At the r²SCAN+U level, cubic Au₂O (Pn-3m) shows a calculated band gap of 0.3 eV.
At the hybrid DFT (HSE06) level, cubic perovskite ZrPbO₃ shows a calculated band gap of 3.5 eV.